Q: What does HSEsol give for In substituting for Si (site 2 of 2) in Si5GeN8 in I-4 (10% In)?
A: The calculated widest DOS gap near the Fermi level E_F is 3.823 eV, the calculated occupied-unoccupied gap is 0.000 eV, the total spin moment m_s of the cell is 1 μB and the largest local spin magnetic moment μ_spin is 0.098 μB.

Q: What does DFT (PBEsol) give for α-molybdenum digermanide(001) (d_slab = 4.3 Å)?
A: The average nearest-neighbor distance is 2.523 angstrom, the distance between the top and bottom atomic planes of the slab is 2.484 angstrom and the minimum nearest-neighbour distance is 2.520 angstrom.

Q: What does DFT (r2SCAN) give for CaMgTe4 in P21/c?
A: The hole effective mass m_h* harmonically averaged over directions is 0.555 mₑ and the MgTe₂–CaTe₂ mixing energy (Pa3̄ endmembers as reference) is 10.10 meV/atom.

Task: estimate the DFT (PBE) result for Pt2GeSi in Pmma.
Answer: unit-cell edge length a 4.975 angstrom, b-axis length 4.981 angstrom, cell length c 5.049 angstrom, crystallographic density D_x 13.03 g/cm³, average nearest-neighbor distance 2.501 angstrom and minimum nearest-neighbour distance 2.497 angstrom